Simulation summary

r2SCAN predicts that an O atom (bonded to 1 In, 1 Ga and 2 Zn; 3.99 Å from the defect) at interstitial H (charge -1; as a hydroxyl; nearest metals In at 2.5 Å, Ga at 2.6 Å, Ga at 2.7 Å, In at 2.8 Å and Ga at 2.9 Å) in amorphous InGaZnO4 (a-InGaZnO4) (remark: not checked against measurements; a learned potential made the glass; metals trap two of the electrons, and in HSE06 such forms are almost never as stable as charge +1; without the cell's charged background, about 0.2 eV higher per unit of positive charge; with the core hole its sign may differ) has a ΔEB(O 1s, initial state) with respect to the pristine-film O average of 0.47 eV and an initial-state O 1s core-level shift (CLS) from the same atom's binding energy in the pristine structure of 0.25 eV.